{"compound": "monoclinic hafnium dioxide", "space_group": "P21/c", "system": "interstitial Ta atom (Ta_i), charge +2, spin 1/2, about C1 symmetry, nucleus: Hf with 7 O at 2.05 to 2.25 Å, 3.83 Å from the atom with the most spin", "method": "DD-PBE0 on HSE06 geometries", "remark": "hardly checked against measurements for such a metal; the isotropic part lacks core polarization", "A_iso(¹⁷⁷Hf) [MHz]": 7.49, "¹⁷⁷Hf anisotropic hyperfine parameter b (A∥ = a + 2b) [MHz]": 0.42}